DFT results

When cubic FeMnLa2O6 [Fm-3m, #225] is calculated with GGA-PBE, the magnetic moment is 0.70 Bohr magnetons per atom.
We ran GGA-PBEsol on HfNi12Ga3 [P4/mmm] and found that its magnetic moment is 0.00 Bohr magnetons per atom.
When monoclinic FeCaSi2O6 [C2/c, #15] (ferromagnetic) is calculated with GGA-PBE, the magnetic moment is 0.40 Bohr magnetons per atom.
When Mn2CoNi [Pmmm] (+2.4% biaxial strain in the (010) plane, other dimensions held) is calculated with GGA-PBE (remark: doubtful), the magnetic moment is 0.22 Bohr magnetons per atom.
We ran GGA-PBEsol on tetragonal VBiSi2S2 [P4mm, #99] and found that its magnetic moment is 0.13 Bohr magnetons per atom.
We ran GGA-PBEsol on BaGdSi4 [Immm] (+2% biaxial strain in the (010) plane) and found that its magnetic moment is 1.14 Bohr magnetons per atom.
When monoclinic MoWCo2O8 [P2, #3] is calculated with HSE06, the magnetic moment is 0.50 Bohr magnetons per atom.
We ran PBE+U on monoclinic FeCrY2O6 [P2_1/c, #14] and found that its magnetic moment is 0.20 Bohr magnetons per atom.
We ran GGA-PBEsol on orthorhombic CrNbTaN3 [Imm2, #44] and found that its magnetic moment is 0.41 Bohr magnetons per atom.
When FeRu [Pm-3m] is calculated with GGA-PBEsol (remark: not the ground state), the magnetic moment is 1.40 Bohr magnetons per atom.
We ran GGA-PBE on cubic NiMnO2 [Fd-3m, #227] (remark: not the ground state; doubtful) and found that its magnetic moment is 1.18 Bohr magnetons per atom.
When tetragonal Mn2CsP2 [I4/mmm, #139] (under biaxial strain of -1.6% in the (001) plane) is calculated with PW91, the magnetic moment is 0.70 Bohr magnetons per atom.
We ran r²SCAN on rhombohedral Ti2MnMgO6 [R3, #146] and found that its magnetic moment is 0.00 Bohr magnetons per atom.
When hexagonal PtNi [P-6m2, #187] is calculated with r²SCAN, the magnetic moment is 0.56 Bohr magnetons per atom. In the lab, PtNi (disordered, Fm-3m) shows a saturation moment per atom of 0.25 μB (disordered, vibrating sample magnetometer).
We ran LDA (VWN) on a freestanding sheet of Fe2PCl (uniaxial strain εxx = -0.5%, x ∥ shortest lattice vector) (remark: doubtful: the cells may differ in a second way, such as a distortion that only some of them made, so their differences needn't come from the stated change) and found that its magnetic moment is 1.03 Bohr magnetons per atom.
When CuZnO2 [P-4m2] is calculated with WC (remark: doubtful: a missing or small moment may come from starting with too little spin, or none), the magnetic moment is 0.00 Bohr magnetons per atom.
When MnZnTe2 [R-3m] (+2.4% uniaxial strain along [0001]) is calculated with r²SCAN, the magnetic moment is 1.09 Bohr magnetons per atom.
When Cr2F5 [C2/c] (-2.25% uniaxial strain along [010], other dimensions held) is calculated with GGA-PBE, the magnetic moment is 1.00 Bohr magnetons per atom.
We ran GGA-PBEsol on HfVO4 [P21] (+2% biaxial strain in the (010) plane) and found that its magnetic moment is 0.17 Bohr magnetons per atom.
When monoclinic Pt2Mn2LaAs6 [C2/c, #15] is calculated with GGA-PBE, the magnetic moment is 0.00 Bohr magnetons per atom.
When orthorhombic V4Sr8O17 [Imm2, #44] is calculated with r²SCAN, the magnetic moment is 0.07 Bohr magnetons per atom.
We ran WC on hexagonal MnS [P6_3/mmc, #194] (uniaxial strain ∥ [11-20]: -2.4%) and found that its magnetic moment is 0.00 Bohr magnetons per atom.
We ran GGA-PBEsol on tetragonal Pt2FeMn [I-4m2, #119] and found that its magnetic moment is 0.12 Bohr magnetons per atom.
When trigonal VWS2Se2 [P3m1, #156] is calculated with PBE+D3(BJ), the magnetic moment is 0.14 Bohr magnetons per atom.